crystal	symmetry	case	functional	remark	result
orthorhombic Au3AgCa4P4	Imm2	-	DFT (PBEsol)	-	ΔEf -0.89 eV per atom
V2Sn	I4/mmm	-1% biaxial strain in the (100) plane	r2SCAN+SOC	-	cell volume per atom 15.5 Å3/atom
orthorhombic Sc2Ga2BN5	Imm2	-	MACE-MPA-0 (machine-learned potential)	-	cell volume per atom 11.4 Å3/atom
hexagonal ordered Al0.25In0.75	P6_3/mmc	-	hybrid DFT (HSE06)	doubtful: the cell and its end members may not have kept one structure	mixing enthalpy (reference states: Al and In, both in space group P63/mmc) 113.2 meV per atom
monoclinic ordered Sn0.5Si0.125Ge0.375	Cm	+1% [001] uniaxial strain	DFT (r2SCAN)	-	calculated Eg 0.00 eV
hexagonal AlScAg2O4	P-6m2	m/n superlattice, m = 2, n = 2	BEEF-vdW	-	ΔEf -2.13 eV per atom
tetragonal VLiNaKSe4	I-4	-	PET-MAD-S 1.6+D3(BJ) (machine-learned potential)	-	highest Gamma-point phonon wavenumber of the calculated cell 374.1 cm^-1
double perovskite NbLa2LiO6	-	shear strain of +4.5% between the [001] and [010] directions	DFT (PBEsol)	-	softest optical mode frequency at q = 0 (negative if unstable) 66.60 cm^-1
orthorhombic AlSc2Y2N5	Immm	-	SCAN	doubtful: it includes the strain energy of another functional's geometry	ΔEf -1.80 eV per atom
CoHgC4N4Se3S	P1	-	DFT (r2SCAN)	-	ΔEf 0.18 eV per atom
hexagonal CrP2	P6_3/mmc	-	optB88-vdW+U	-	bulk modulus 131 GPa
tetra-auricupride (CuAu)	-	-0.8% [001] uniaxial strain	DFT (r2SCAN)	without LO-TO splitting	ω_max(Γ) 193 cm^-1
WGe2	I4/mmm	-	BEEF-vdW	-	calculated Eg 0.00 eV
tetragonal GaCr2	I4/mmm	-	GAM	-	ΔEf -0.06 eV per atom
rhombohedral GaAl2Lu2N5	R-3m	-	DFT (r2SCAN)	-	effective mass of electrons 0.38 m_e
Zn2SiO4	Pbam	-	DFT (PBEsol)	-	harmonic mean of the directional hole effective masses 1.156 m_e; polycrystalline shear modulus in the Voigt-Reuss-Hill approximation 71.46 GPa; isotropic Young's modulus in the Voigt–Reuss–Hill (VRH) scheme 189.9 GPa; Voigt-Reuss-Hill Poisson ratio ν_VRH 0.329; speed of sound (longitudinal, polycrystalline) 6.951 km/s